First-principles data

Within r²SCAN, tetragonal BaMg2Si2 [P4/nmm, #129] is found to have a mean imaginary part of the interband dielectric function from 800 to 2500 nm of 8.6. tetragonal La2CoPdN [P4/mmm, #123] was studied in r²SCAN, where its unscreened free-electron (Drude) plasma energy equals 3.12 eV, its lowest bulk plasmon energy equals 7.81 eV, its total solar absorptance of an opaque surface equals 49 %, its T_vis of a 10 nm film equals 29 % and its mean imaginary part of the interband dielectric function from 800 to 2500 nm equals 27. Within r2SCAN+rVV10, orthorhombic CHKN2 [P212121, #19] is found to have a compression modulus of 28 GPa. tetragonal Au2HfGa [I4/mmm, #139] was studied in r²SCAN, where its Au 5d PDOS at EF (states/eV/Au atom) equals 0.098, its Hf 5d PDOS at EF (states/eV/Hf atom) equals 0.74, its Ga 4s PDOS at EF (states/eV/Ga atom) equals 0.11 and its Ga 4p PDOS at EF (states/eV/Ga atom) equals 0.27. Within r²SCAN, orthorhombic YMnGe [Pnma, #62] is found to have a compression modulus of 82 GPa. tetragonal ScPd4Au3 [I4/mmm, #139] was studied in r²SCAN, where its C_abs/V of a small sphere in water (400–700 nm) equals 14 μm²/μm³ and its C_abs/V of a small sphere in water (700–1350 nm) equals 4.0 μm²/μm³. Within r2SCAN+U, monoclinic CoMo2Sb2O10 [C2/c, #15] is found to have a B/G of 1.72, a compressional wave velocity of 3.90 km/s, a transverse wave speed cT of 2.23 km/s, a mean sound velocity vm of 2.48 km/s, a ΘD of 310 K and a minimum lattice thermal conductivity of 0.82 W/mK. Sr10Cu5WMo4O30 [C2/m] was studied in r²SCAN, where its V/N equals 12.3 A^3/atom. Within r²SCAN, Ti3Ir2Pt [Cmmm] is found to have a density of electronic states at εF of 0.79 per eV per atom. C6H4Cl2CuN2 [P21/c] was studied in r2SCAN+rVV10, where its per-atom electron population of the occupied H(1s) states equals 0.7, its mean energy of the filled hydrogen 1s states measured from the valence band edge equals -6.37 eV, its per-atom electron population of the occupied Cl(3p) states equals 5.6 and its mean energy of the filled chlorine 3p states measured from the valence band edge equals -2.33 eV. tetragonal YSc2ZnO [P4/mmm, #123] was studied in r²SCAN, where its formation energy from the elements equals -1.45 eV/atom. orthorhombic Sr2GeS4 [Ama2, #40] was studied in r2SCAN+rVV10, where its principal component of the electric field gradient at the germanium site equals 1.57 ×10²¹ V/m², its EFG asymmetry (Ge) equals 0.49, its magnitude of the Ge quadrupole coupling constant equals 7.44 MHz and its Ge NQR frequency ν_NQR (highest line) equals 1.22 MHz.